First-principles data

[hybrid DFT (HSE06)] monoclinic SrCaScAgTe4 (P2/m): bulk modulus = 45 GPa
[r2SCAN+D3(BJ)-ATM] rhombohedral LaYO2 (10-10) (R-3m), film 11.0 angstroms in thickness: work function = 2.63 eV
[PET-OMat-S (machine-learned potential)] LaCuAu2 (Cmcm): volume = 21.8 Å³ per atom
[hybrid DFT (HSE06)] orthorhombic UWC2 (Pnma), rhenium at the tungsten position, 25% Re-doped: density of states within about 0.4 eV of the Fermi level = 0.536 states/eV per atom